CuSnO2 (P4mm), sheet, 2 layers by DFT-LDA => cleavage energy 0.2 J/m2
cadmium manganese chloride (CdMnCl4) (C2/m), freestanding sheet, 1 layer by rev-vdW-DF2 => cleavage energy 0.2 J/m2
ZrMoSe2Te2 (Pm), freestanding sheet, 2 layers by r2SCAN+rVV10 (remark: doubtful) => cleavage energy 0.4 J/m2
WSSe (Cm), freestanding sheet, 2 layers by PET-OMat-S+D3(BJ) (machine-learned potential) => cleavage energy 0.6 J/m2
ordered W0.5Mo0.5Se2 (Pmma), freestanding sheet, 2 layers by PET-OMAD-S+D3(BJ) (machine-learned potential) => cleavage energy 0.9 J/m2
rhombohedral antimony selenide, freestanding sheet, 2 layers by DFT-LDA => cleavage energy 0.3 J/m2
indium monotelluride (InTe) (P63/mmc), freestanding sheet, 1 layer by r2SCAN+D3(BJ) => cleavage energy 0.2 J/m2
1T-hafnium disulfide, freestanding sheet, 2 layers by rev-vdW-DF2 => cleavage energy 0.4 J/m2
ordered Hf0.5Zr0.5STe (Pm), freestanding sheet, 2 layers by PBE+D3(BJ) => cleavage energy 0.5 J/m2
ZrSSe (P3m1), freestanding sheet, 1 layer by PET-OMAD-S+D3(BJ) (machine-learned potential) => cleavage energy 0.7 J/m2
Ti4N4Cl3Br (Fmm2), sheet, 1 layer by PET-OMat-S+D3(BJ) (machine-learned potential) => cleavage energy 0.3 J/m2
ordered W0.5Mo0.5Te2 (Pmn21), freestanding sheet, 2 layers by PBE+D3(BJ) => cleavage energy 0.6 J/m2
HfSSe (P21/m), freestanding sheet, 2 layers by PET-OMat-S+D3(BJ) (machine-learned potential) => cleavage energy 0.4 J/m2
3R-WS2 (R3m), sheet, 2 layers by PET-MAD-S 1.6+D3(BJ) (machine-learned potential) => cleavage energy 0.5 J/m2
ScSbSTe2 (R3m), freestanding sheet, 3 layers by optB88-vdW => cleavage energy 0.7 J/m2
sudovikovite (platinum diselenide), freestanding sheet, 2 layers by r2SCAN+D3(BJ) => cleavage energy 0.5 J/m2